Computed values

Within BLYP, Pb2SnHgTe4 (Imm2) (remark: doubtful: it includes the strain energy of another functional's geometry) is found to have an energy relative to the P4mm order of 0.574 meV/atom.